DFT results

With HSE06 hybrid DFT, we obtain for K2DySbTe4 (space group P2/m, No. 10) (remark: 4f levels left out) a theoretical band gap E_g of 1.74 eV.